Computed values

1. orthorhombic Ni2MgCa2O6 [Amm2, #38]: BEEF-vdW electronic DOS in a window of about ±0.4 eV centered on the Fermi energy 0.320 states/eV per atom, spin polarisation near the Fermi level 26.30 %, maximum spin magnetic moment on a single atom 0.703 Bohr magnetons
2. tetragonal NiRbC2N2Br [I4/mmm, #139], neutral missing nickel atom (next to 4 N), 28-atom cell, from the pure elements: HSE06 (remark: doubtful: it includes the strain energy of another functional's geometry) E_f 5.47 eV
3. orthorhombic InAl2Sb3 [Cmc21, #36]: LDA (remark: doubtful: it includes the strain energy of another functional's geometry) formation energy -0.12 eV/atom
4. Zr2Ir3PtSi4 [P-4m2], neutral Zr interstitial, 30-atom cell, from the pure elements: vdW-DF2 (remark: doubtful: it includes the strain energy of another functional's geometry) E_f 6.48 eV
5. β-HgS [F-43m], Cl substituting for S, 1 in 16: vdW-DF3-opt1 (remark: doubtful) substitution energy -0.45 eV
6. trigonal Sn2ZrSe6 [P-31m, #162], 2D slab, 2 layers: HSE06+D3 conduction band minimum below the vacuum level 5.63 eV
7. Nb3V3Pt2 [R32], (10-10) surface, 4.0 Å film: r2SCAN electron work function 3.84 eV
8. cubic ZnNiCoGe [F-43m, #216], (110) face, 4.0 Å film: PBEsol+DMFT calculated bandgap energy 0.00 eV
9. wolframite-type TaGaO4 [P2/c, #13], (010) face, 16.7 Å film: LDA calculated E_g (direct) 3.187 eV
10. monoclinic Zn6Cd4SeS3Te6 [Cm, #8]: Stillinger-Weber (force field) average volume per atom 27.1 Å³ per atom
11. monoclinic Au2Rb4O [C2/m, #12], (010) face, 8.7 Å film: HSE06 average nearest-neighbour interatomic distance 2.705 Å, film thickness (nucleus to nucleus) 7.256 Å, minimum distance between any two atoms 2.500 Å
12. Zn5Cu4Pd, (110) slab, about 8 Å thick, with Mg for the outermost Zn: HSE06 (remark: doubtful) electronic DOS in a window of about ±0.2 eV centered on the Fermi energy 0.304 states/eV per atom
13. rhombohedral Cd5Mg2Te7 [R3m, #160], substitutional chlorine on the tellurium site (site 6 of 7), 1 in 21: r2SCAN lattice constant a 4.625 Å, lattice constant c 78.95 Å, average distance from the dopant site to its 4 nearest neighbors 2.819 Å, per-atom volume change ΔV/V_0 -0.042 %
14. Mn3Ge [Pm-3n]: HSE06 (remark: doubtful) average volume per atom 16.4 Å³ per atom
15. tetragonal FeRuTi6 [I4/mmm, #139], (100) face, 6.3 Å film: HSE06 (remark: doubtful: it includes the strain energy of another functional's geometry) surface formation energy 2.22 J/m2
16. orthorhombic GaRuMg [Amm2, #38], (100) face, 10.5 Å film: HSE06 calculated bandgap energy 0.00 eV
17. Sc2SiS [R-3m], (11-20) surface, 5.5 Å film: r2SCAN+rVV10 surface formation energy 1.69 J/m2
18. monoclinic Ga2In3Tl3C6 [Pm, #6]: OFR2 electronic DOS in a window of about ±0.4 eV centered on the Fermi energy 0.162 states/eV per atom
19. RhAlIn2 [Pnma]: r2SCAN average volume per atom 19.5 Å³ per atom
20. monoclinic Mg2Fr4SeS3 [Cm, #8]: PET-MAD-S 1.6 (machine-learned potential) (remark: doubtful: it relaxed to a cell whose proportions differ from the given one's by over 8%) formation energy -1.43 eV/atom
21. trigonal PbCoIrO6 [P-31m, #162]: HSE06 maximum spin magnetic moment on a single atom 0.930 Bohr magnetons
22. triclinic Hf2PSeS [P1, #1]: OFR2 calculated bandgap energy 0.00 eV
23. orthorhombic PbIr2Y5 [Fmmm, #69], neutral missing iridium atom (site 2 of 2), 32-atom cell: r2SCAN mean outward NN displacement Δr around the defect 0.072 Å, largest atomic shift in the host crystal 0.126 Å
24. hexagonal WTaS4 [P-6m2, #187], neutral missing sulfur atom (next to 3 Ta), 24-atom cell: optB88-vdW electronic DOS in a window of about ±0.4 eV centered on the Fermi energy 0.233 states/eV per atom